Calculated properties

At the LAK on r²SCAN geometries level, R3m InGaZnO4 with 11.1% of the Ga atoms replaced by V (1.4×10²¹ cm⁻³) (crystal with Ga and Zn in separate layers, periodic array of neutral dopants, at the undoped r2SCAN lattice, site symmetry m, no spin-orbit coupling) (remark: not checked against measurements; another form is close in energy, and other methods may prefer it) shows a calculated mean energy of the majority-spin V d level in the gap above the valence band edge of 1.84 eV, a calculated Ed,min − EV for the majority-spin V d level in the gap of 1.82 eV, a calculated top of the majority-spin V d level in the gap above the valence band edge of 1.85 eV, an occupancy of the majority-spin in-gap V d level of 100 % and a PDOS weight on V of the majority-spin V-d in-gap state of 81 %.
At the LAK on r²SCAN geometries level, ZnO (hexagonal, P63mc) with 2.78% V occupancy on the Zn site (1.2×10²¹ cm⁻³) (periodic array of neutral dopants, at the undoped r2SCAN lattice, no spin-orbit coupling) (remark: not checked against measurements) shows a calculated mean energy of the majority-spin V d level in the gap above the valence band edge of 1.28 eV, a calculated Ed,min − EV for the majority-spin V d level in the gap of 1.27 eV, a calculated top of the majority-spin V d level in the gap above the valence band edge of 1.30 eV, an occupancy of the majority-spin in-gap V d level of 100 % and a PDOS weight on V of the majority-spin V-d in-gap state of 80 %.